Simulation summary

Crystal	Case	Theory	Remark	Mean ICOHP per Cl–Si bond, added Cl with 1 Si neighbours [eV]	avg. Cl-Si bond order from ICOBI, added Cl on 1 Si
Si(110):H, one H on each top Si atom, after substituting Cl for 7.2 H per nm²	simulation cell with a 1.25 nm² cross-section parallel to the surface	r²SCAN+rVV10	from a provisional projection	-7.07	0.89